{"compound": "otherwise H-passivated Si(001)-2×1 surface with rebonded SB steps", "system": "reaction Ge2H6(g) → GeH3* + GeH3* (dissociative adsorption) at the two atoms of the upper terrace's last dimer (bare Si and bare Si), A = 4.73 nm² per surface cell", "method": "r²SCAN+rVV10", "remark": "this method missed its lab check on barriers", "activation barrier (from the adsorbed state) [eV]": 0.51, "transition-state energy (relative to the separated reactants) [eV]": 0.14, "overall barrier (largest rise from any state to a later one) [eV]": 0.51}
{"compound": "amorphous SiO₂ surface with an OH density of 4.1 nm⁻²", "system": "reaction C3H9OSi* + H* → C3H10OSi at a full inhibitor layer of (diethylamino)trimethylsilane (bound by SiMe3(NEt2) + H* → SiC3H9* + C4H11N; 2.8 per nm²), A = 1.45 nm² per cell", "method": "optB88-vdW//r²SCAN+rVV10", "remark": "r2SCAN+rVV10 missed its lab check on layers' densities and losses; a lower path may exist; an unconfirmed saddle; one patch of a glass that a learned potential made; the slab has a lower form", "activation barrier [eV]": 1.47}
{"compound": "clean (111) surface of copper", "system": "reaction Hthd → thd* + H* (by O-H scission; Hthd = 2,2,6,6-tetramethyl-3,5-heptanedione (enol)), A = 1.48 nm² per cell", "method": "r²SCAN+rVV10", "remark": "this method missed its lab check on barriers", "activation barrier (from the adsorbed state) [eV]": 1.04, "transition-state energy (relative to the separated reactants) [eV]": 0.03}
{"compound": "otherwise H-covered Ge(110)", "system": "reaction Al(CH3)3(g) → Al(CH3)2* + CH3* (dissociative adsorption) at two bonded surface atoms (bare Ge and bare Ge), 1.36 nm² cell", "method": "r²SCAN+rVV10", "remark": "this method missed its lab check on barriers; the saddle may be that of another motion", "activation barrier (from the adsorbed state) [eV]": 0.06, "transition-state energy (relative to the separated reactants) [eV]": -0.67, "reverse barrier [eV]": 1.25, "overall barrier (largest rise from any state to a later one) [eV]": 0.06}
{"compound": "Si(001)-(2×1):H surface, apart from the reacting sites", "system": "reaction Cl* + H* → HCl(g) (recombinative desorption) at the two atoms of one dimer (Si-Cl and Ge-H), A = 2.36 nm² per surface cell", "method": "ωB97M-V//r²SCAN+rVV10", "remark": "r2SCAN+rVV10 missed its lab check on barriers; no saddle was found", "activation barrier [eV]": 2.80}
{"compound": "4H-SiC(0001), with one OH on each top Si atom", "system": "etch step (*C)3Si(OH) + HF(g) + HF(g) → (*C)3SiF + HF(g) + H2O(g) (HF replacing OH, with a second HF as the proton's relay), surface area of 0.98 nm² per cell", "method": "r²SCAN+rVV10", "remark": "this method missed its lab check on barriers; on the hexagonally stacked one of this polytype's two terraces", "activation barrier (from the adsorbed state) [eV]": 1.90, "transition-state energy (relative to the separated reactants) [eV]": 0.80, "reverse barrier (from the adsorbed products) [eV]": 2.08}
{"compound": "hydroxylated monoclinic HfO2(-111), with 2.3 terminal OH and 2.3 bridging OH per nm²", "system": "reaction O-HfBr3* + H2O → O-HfBr2(OH)* + HBr (co-reactant's ligand exchange; following O-H* + HfBr4 → O-HfBr3* + HBr; the grafted Hf is bonded to two O and one OH of the surface), 1.31 nm² cell", "method": "HSE06-D3(BJ)//r²SCAN+rVV10", "remark": "r2SCAN+rVV10 missed its lab check on barriers; a higher saddle may lie on the way; a lower path may exist; other bonds change too; the barrier may be largely the molecule's release from another site", "activation barrier (from the adsorbed state) [eV]": 1.68, "transition-state energy (relative to the separated reactants) [eV]": 0.02, "reverse barrier (from an intermediate) [eV]": 0.66, "overall barrier (largest rise from any state to a later one, desorption included) [eV]": 2.04}
{"compound": "amorphous Si3N4 with 4.3 NH2 and 4.3 NH per nm²", "system": "reaction N-H* + HfCpCl3 → N-Hf(C5H5)Cl2* + HCl (HfCpCl3 = trichloro(cyclopentadienyl)hafnium), 1.16 nm² cell", "method": "r²SCAN+rVV10", "remark": "this method missed its lab check on barriers; its edge-sharing tetrahedra may be unusually reactive; one patch of a glass that a learned potential made; the slab has a lower form", "activation barrier (from the adsorbed state) [eV]": 0.83, "transition-state energy (relative to the separated reactants) [eV]": -0.65, "largest barrier from a minimum on the path itself [eV]": 0.97}
{"compound": "clean α-Al₂O₃(0001)", "system": "etch step HF(g) → F (on 1 Al) + H (on 1 O) (HF splitting its H-F bond, starting over Al and O), surface area of 1.37 nm² per cell", "method": "r²SCAN+rVV10", "remark": "not checked against measurements; no saddle was found", "activation barrier (from the start of the path) [eV]": 0.00}
{"compound": "Si₀.₇₅Ge₀.₂₅(001)-2×1 with Cl surface coverage, in-plane lattice constant fixed to that of Si (ε = −1.0%)", "system": "reaction GeH4(g) + Cl* → H* + GeH3Cl(g) (exchange with a surface group; the two bonds swap partners) at a surface Si atom, A = 2.36 nm² per surface cell", "method": "RPBE//r²SCAN+rVV10", "remark": "not checked against measurements; one random arrangement of the alloy", "activation barrier (from the adsorbed state) [eV]": 2.04, "transition-state energy (relative to the separated reactants) [eV]": 2.15, "reverse barrier (from the adsorbed products) [eV]": 1.14, "overall barrier (largest rise from any state to a later one, desorption included) [eV]": 2.15}
{"compound": "amorphous Ta₂O₅ surface with an OH density of 4.7 nm⁻²", "system": "reaction HfCl4 → HfCl3* + Cl*, A = 1.27 nm² per cell", "method": "ωB97M-V//r²SCAN+rVV10", "remark": "r2SCAN+rVV10 missed its lab check on barriers; an unconfirmed saddle; one patch of a glass that a learned potential made; the slab has a lower form", "activation barrier (from the adsorbed state) [eV]": 0.66, "transition-state energy (relative to the separated reactants) [eV]": -1.71}
{"compound": "bare Ru(0001)", "system": "reaction MoCl5 → MoCl4* + Cl* (dissociative adsorption), 1.01 nm² cell", "method": "RPBE//r²SCAN+rVV10", "remark": "r2SCAN+rVV10 missed its lab check on barriers", "activation barrier (from the adsorbed state) [eV]": 0.12, "transition-state energy (relative to the separated reactants) [eV]": -2.88}